DFT results

With r2SCAN, we obtain for a (100) slab of Tl2CdGeS4 (I-42m) (d_slab = 11.5 Å) an electron affinity of 4.75 eV. Calculations on the (100) surface of MgAg2GeO4 (I-4) (12.5 Å film) with HSE06 yield an electron affinity of 5.19 eV. With HSE06, we obtain for a (001) slab of RbInPo (Cmcm) (d_slab = 11.0 Å) an electron affinity of 2.68 eV. With PBEsol, we obtain for a (010) film of ScAlO3 (about 8 Å thick (on the ordered crystal's own axes), with Y for the outermost Sc) an electron affinity of 1.53 eV. With r2SCAN, we obtain for a (110) slab of CaPtAs (Pmc21) (d_slab = 7.8 Å) an electron affinity of 3.30 eV. Calculations on a (110) slab of Mg2STe (I-42d) (d_slab = 10.7 Å) with r2SCAN yield an electron affinity of 2.95 eV. With HISS, we obtain for a (100) slab of LaSeCl (Pnma) (d_slab = 7.5 Å) an electron affinity of 3.67 eV. With HSE06, we obtain for a (100) slab of Hg5S2Se2Te (I-4m2) (d_slab = 8.7 Å) an electron affinity of 4.46 eV. With r2SCAN+rVV10, we obtain for aluminum incorporated on the germanium sublattice in a sheet of GeSe (x_Al = 3.7%) (remark: doubtful) an electron affinity of 3.48 eV. With r2SCAN, we obtain for a 2D sheet of Pt3Sn2SeS9 (Cm) (1-layer slab) (remark: doubtful) an electron affinity of 4.87 eV. Calculations on a neutral missing platinum atom in a sheet of Ge2PtS2Te2 (35-atom supercell) with r2SCAN+D3(BJ)-ATM yield an electron affinity of 5.37 eV. Calculations on a (010) slab of Ba3MoO6 (C2/m) (d_slab = 6.0 Å) with r2SCAN yield an electron affinity of 1.41 eV. With r2SCAN, we obtain for a (001) slab of SrYCuSe3 (P21/m) (d_slab = 8.7 Å) an electron affinity of 3.17 eV. With HSE06, we obtain for a (110) slab of Cd2SPo (I-42d) (d_slab = 4.4 Å) an electron affinity of 3.30 eV. With HISS, we obtain for a (10-11) slab of BaCaBiBr (R-3m) (d_slab = 9.0 Å) an electron affinity of 1.90 eV. Calculations on a (010) slab of Cs3IrF6 (C2/m) (d_slab = 9.6 Å) with r2SCAN yield an electron affinity of 1.29 eV.